DFT results

Compound  Symmetry  System  Functional  Computed band gap E_g [eV]
HfZrTiSe6  Cm  -  r2SCAN+rVV10  0.25
Mg4SSe2Te  No. 21  ordered C222 structure  DD-r2SCANH  3.96
C4H12Br4CuN2  No. 15  at p = 9 GPa  PBEsol+DMFT  0.00
Lu3IrO  R-3c  -  BLYP  0.00
In5AlAs6  No. 156  -  SCAN  0.16
Mg2HgZnSe3S  No. 8  -  PBE0-1/3  3.40
Co8Rh3  No. 12  -  PBEsol+DMFT  0.00
Pt3CuGe6  No. 166  +3% [0001] uniaxial strain  LDA  0.00